Calculated properties

Crystal; Symmetry; Theory; Remark; K/G; P-wave velocity VP [km/s]; Transverse elastic wave velocity vt [km/s]; Mean acoustic wave velocity [km/s]; Debye temperature [K]; κ_min [W/m-K]
La6In2CO; Fm-3m; r²SCAN; metallic, and in good metals electrons carry most of the heat; 1.56; 4.28; 2.52; 2.79; 275; 0.57
La3FeSiS7; P63; r²SCAN; -; 2.27; 4.82; 2.54; 2.84; 300; 0.69
ZnAgPdSc; No. 216; r²SCAN; metallic, and in good metals electrons carry most of the heat; 3.94; 4.36; 1.90; 2.15; 251; 0.70
Zn₃RhCa₂; No. 194; r²SCAN; metallic, and in good metals electrons carry most of the heat; 2.21; 4.44; 2.36; 2.63; 296; 0.72
Au₂IrMg₈; No. 12; r²SCAN; metallic, and in good metals electrons carry most of the heat; 2.17; 4.10; 2.19; 2.45; 274; 0.67
Au₂YSb; No. 139; r²SCAN; metallic, and in good metals electrons carry most of the heat; 4.32; 3.29; 1.38; 1.56; 167; 0.43
Ni₄Hf₃Ge₄; No. 71; r²SCAN; metallic, and in good metals electrons carry most of the heat; 1.79; 5.27; 2.98; 3.31; 403; 1.0
MnBaSe₂; No. 14; r2SCAN+rVV10; -; 2.68; 3.41; 1.70; 1.91; 181; 0.38
ZnNa₂GeS₄; No. 82; r²SCAN; -; 3.35; 4.21; 1.95; 2.19; 230; 0.56
La4Co2Zn3; P2/m; r²SCAN; metallic, and in good metals electrons carry most of the heat; 2.20; 3.39; 1.80; 2.01; 209; 0.47
C₄H₆MnO₆; No. 19; r2SCAN+U+rVV10; -; 2.56; 4.81; 2.44; 2.73; 386; 1.2
RuHoGe; No. 62; r²SCAN; metallic, and in good metals electrons carry most of the heat; 2.60; 4.49; 2.26; 2.54; 287; 0.72
Cr3S4-type FeTi2S4; C2/m; r²SCAN; -; 1.43; 5.95; 3.58; 3.96; 459; 1.1
Zn₃Pt₂Y; No. 191; r²SCAN; metallic, and in good metals electrons carry most of the heat; 2.53; 4.37; 2.22; 2.49; 288; 0.74
SnMg₂La; No. 123; r²SCAN; metallic, and in good metals electrons carry most of the heat; 1.32; 4.49; 2.76; 3.04; 302; 0.62
YMgTiS4; Imma; r²SCAN; -; 2.61; 5.93; 2.99; 3.35; 354; 0.84
MnZnO₂; No. 122; r2SCAN+U; -; 4.18; 5.90; 2.51; 2.84; 364; 1.1
V₂NbSe₄; No. 12; r²SCAN; -; 1.44; 4.84; 2.90; 3.21; 351; 0.80
C₈H₁₆Au₂N₈Ni; No. 12; r2SCAN+rVV10; -; 2.63; 2.75; 1.38; 1.55; 213; 0.66
Al₂InPd₅; No. 139; r²SCAN; metallic, and in good metals electrons carry most of the heat; 3.18; 4.83; 2.27; 2.56; 308; 0.85
V₂TaRbO₈; No. 62; r²SCAN; -; 1.77; 3.51; 1.99; 2.21; 263; 0.66
Hf2Ni3PdAl2; P3m1; r²SCAN; metallic, and in good metals electrons carry most of the heat; 2.49; 5.16; 2.64; 2.95; 357; 0.96
PtPdTiMg; No. 216; r²SCAN; metallic, and in good metals electrons carry most of the heat; 4.05; 4.57; 1.97; 2.23; 265; 0.76
C₄H₁₄O₈P₂Zn; No. 15; r2SCAN+rVV10; -; 2.05; 4.18; 2.27; 2.54; 358; 1.1
AlFePt₂; No. 123; r²SCAN; metallic, and in good metals electrons carry most of the heat; 2.26; 4.89; 2.58; 2.88; 355; 0.96
CrPTeS3; C2/m; r2SCAN+rVV10; -; 1.57; 3.69; 2.16; 2.40; 250; 0.55
Cu₄Sc₂As₅; No. 139; r²SCAN; metallic, and in good metals electrons carry most of the heat; 2.31; 4.97; 2.60; 2.91; 341; 0.88
Al₆Cd₄O₁₂Se; No. 217; r²SCAN; -; 3.16; 6.07; 2.86; 3.22; 386; 1.1
Ni₁₂ZrB₆; No. 166; r²SCAN; metallic, and in good metals electrons carry most of the heat; 2.47; 6.79; 3.48; 3.90; 546; 1.7
Rh₆FeNb; No. 123; r²SCAN; metallic, and in good metals electrons carry most of the heat; 1.85; 6.27; 3.51; 3.91; 483; 1.3
Al₆Ga₂Pt; No. 71; r²SCAN; metallic, and in good metals electrons carry most of the heat; 2.00; 5.47; 3.00; 3.34; 380; 0.93
RuNb₃Ta₄; No. 123; r²SCAN; metallic, and in good metals electrons carry most of the heat; 3.16; 4.74; 2.24; 2.52; 289; 0.76